When TiSn2NbSe8 (space group P3m1) is calculated with optB88-vdW, the average volume per atom is 25.3 Å^3/atom. We ran MS2 on PbGe2Si5 (space group Pmm2) (under uniaxial strain of -1.2% in the [001] direction) and found that its calculated minimum direct band gap is 0.480 eV. We ran MS2 on V3Mo5 (space group P4/mmm) and found that its DOS near E_F (about ±0.2 eV) is 0.564 states/eV per atom. We ran r²SCAN on Fe4PtPdNi2 (space group Cmmm) (P = 10 GPa) and found that its average volume per atom is 12.0 Å^3/atom. We ran r2SCAN+rVV10 on Ba2SnI6 (space group R-3m) and found that its E_form is -1.74 eV per atom. When Ni4Rh5Cu (space group P4/mmm) is calculated with MACE-MPA-0 (machine-learned potential), the G_VRH is 87.35 GPa, the isotropic Young's modulus in the Voigt–Reuss–Hill (VRH) scheme is 228.9 GPa, the single-crystal elastic constant C11 is 338.2 GPa, the single-crystal elastic constant C12 is 125.4 GPa, the single-crystal elastic constant C13 is 167.6 GPa and the single-crystal elastic constant C33 is 228.7 GPa. When Mo6CoMn2Ni3 (space group P4mm) is calculated with PBEsol, the reflectance at 589 nm is 64.74 %, the refractive index at 589 nm is 3.633, the 589 nm extinction coefficient is 4.444, the refractive index at 193 nm is 0.825 and the 193 nm extinction coefficient is 2.533. When Hg5ZnSe3Te3 (space group P3m1) is calculated with PBEsol, the average volume per atom is 30.7 Å^3/atom. We ran GW (G₀W₀@r2SCAN) on Ga5N2P2As (space group Imm2) and found that its calculated minimum direct band gap is 1.442 eV. We ran rev-vdW-DF2 on AuS2Br (space group C2221) (remark: without LO-TO splitting) and found that its ω_max(Γ) is 603 cm⁻¹. We ran LDA on ordered Al0.5Ga0.5N (space group R-3m) and found that its E_form is -1.20 eV per atom. We ran r²SCAN on NbW2AlC2 (space group P63/mmc) and found that its E_form is -0.24 eV per atom. We ran LDA on Ba2SrSb2 (space group P-3m1) and found that its wavenumber of the lowest-lying optical phonon at the Brillouin zone centre (negative if imaginary) is 59.97 cm⁻¹. When K2UO4 (space group Cmmm) is calculated with r²SCAN, the density is 4.225 g/cm^3, the ⟨d_NN⟩ is 2.239 angstrom, the lattice parameter a is 7.935 angstrom, the b-axis lattice constant is 10.66 angstrom, the c is 3.532 angstrom and the average K-site bond length (6 nearest neighbors) is 2.755 angstrom. As measured, LaP (cubic, Fm-3m) has a density of 5.18 g/cm³ (theoretical density). When CsCl-type LaP is calculated with r²SCAN, the density is 5.816 g/cm^3, the ⟨d_NN⟩ is 3.158 angstrom, the lattice parameter a is 3.647 angstrom and the average P-site bond length (10 nearest neighbors) is 3.256 angstrom. We ran r²SCAN on TaTiNbW4Cr (space group R-3m) (R-3m order with 100% unlike pairs) and found that its density is 14.53 g/cm^3, its ⟨d_NN⟩ is 2.641 angstrom, its lattice parameter a is 4.496 angstrom and its c is 43.45 angstrom. We ran r²SCAN on Rh4CoNiZn6 (space group I4/mmm) and found that its net spin moment is 0.13 μB/atom. We ran AM05 on SrCu3Sn4O12 (space group Im-3) (remark: doubtful: it includes the strain energy of another functional's geometry) and found that its E_form is -1.45 eV per atom. When ordered Mg0.25Cd0.25Hg0.5Te (space group P4mm) is calculated with PBEsol+D3(BJ) (remark: doubtful: it includes the strain energy of another functional's geometry), the E_form is -0.26 eV per atom. We ran SevenNet-0 (machine-learned potential) on AgCu7 (space group P-6m2) and found that its G_VRH is 19.36 GPa, its isotropic Young's modulus in the Voigt–Reuss–Hill (VRH) scheme is 54.87 GPa, its single-crystal elastic constant C11 is 158.4 GPa, its single-crystal elastic constant C12 is 112.5 GPa, its single-crystal elastic constant C13 is 58.63 GPa and its single-crystal elastic constant C33 is 219.7 GPa. We ran LDA on Cr5B3 (space group I4/mcm) and found that its DOS near E_F (about ±0.4 eV) is 0.816 states/eV per atom. When NbPd3Zn2 (space group P4/mmm) is calculated with PET-OMat-S (machine-learned potential), the bulk modulus is 154 GPa. We ran r²SCAN on Ca2SiS4 (space group P21/m) (in the unit cell of Sr2SiS4) (remark: doubtful) and found that its harmonic average of the effective mass of holes over crystal directions is 0.957 m_e. When GaAl4N2P3 (space group R3m) is calculated with PBEsol, the average volume per atom is 16.3 Å^3/atom. When FeCoPt5 (space group R3m) (under uniaxial strain of +0.5% in the [0001] direction) is calculated with SevenNet-l3i5 (machine-learned potential), the E_strained − E_unstrained is 0.193 meV atom⁻¹ and the uniaxial stress σ (positive in tension) is 0.882 GPa. We ran PBEsol on Zr3Ir2Cu (space group P4/mmm) (in the unit cell of Zr3Co2Cu) and found that its DOS near E_F (about ±0.2 eV) is 0.717 states/eV per atom. We ran PET-OMat-S (machine-learned potential) on RuTiTaO6 (space group P42nm) (-0.5% biaxial strain in the (001) plane) and found that its E_strained − E_unstrained is 0.568 meV atom⁻¹ and its mean in-plane normal stress in the tension-positive convention is -1.615 GPa. We ran HSE06 on Zn2GaSn (space group Pmma) (remark: doubtful: it includes the strain energy of another functional's geometry) and found that its E_form is 0.13 eV per atom. When FeCo2Ga3 (space group P4/mmm) is calculated with WC, the DOS near E_F (about ±0.2 eV) is 0.624 states/eV per atom, the near-E_F spin polarization is -28.29 % and the maximum local spin moment is 0.252 Bohr magnetons. We ran CAM-B3LYP on Hg3SnSe2Br6 (space group C2/m) and found that its calculated band gap is 4.89 eV. We ran MS-B86bl on Fe4NiGa2 (space group R-3m) (remark: doubtful: it includes the strain energy of another functional's geometry) and found that its E_form is -0.22 eV per atom. We ran optPBE-vdW on Ru4PtNi (space group Cm) (Cm order with 38% unlike pairs) (remark: doubtful: it includes the strain energy of another functional's geometry) and found that its E_form is 0.10 eV per atom.